Computed values

Li3PSe2S2 (Fmm2) was studied in DFT (LDA), where its mean Se NN distance equals 2.198 Å.
Within DFT-PBEsol, Ge2Bi2Se2Te3 (Cm) is found to have a mean Se NN distance of 2.575 Å.